DFT results

With rev-vdW-DF2, we obtain for orthorhombic HfZr3O8 in Amm2, No. 38 (under uniaxial strain of +2.25% in the [010] direction, other dimensions fixed) a calculated smallest valence-to-conduction band gap at the same k-point of 4.065 eV.